{"formula": "an N vacancy near the interface of SiO2 on the polar faces of Al0.25Ga0.75N", "case": "0.7 Å into the Al0.25Ga0.75N from interface 2, the N face, (000-1), of Al0.25Ga0.75N against SiO2, at a site bonded to 1 Al + 2 Ga + 1 Si", "xc": "HSE06", "remark": "one site in one model; shallow levels aren't counted; the defect moves or rebonds away from this site; includes a wider rearrangement of the stack", "stable charge state at the VBM of Al0.25Ga0.75N [e]": 3, "thermodynamically stable charge state at EF = E_CBM in Al0.25Ga0.75N [e]": 0.00}